- La2CoNiSe6 (R-3), shear strain of +1.5% between the [1-100] and [0001] directions: DFT (PBE) mean distance to the nearest neighbour 2.573 Å, shortest distance from Ni to its first shell of neighbours 2.491 Å, longest distance from Ni to its first shell of neighbours 2.523 Å
- VZrS2Se2 (P3m1), lattice fixed to that of HfZrS2Se2: PBE+D3(BJ) mean distance to the nearest neighbour 2.540 Å, mean distance from the V site to its 6 nearest neighbours 2.510 Å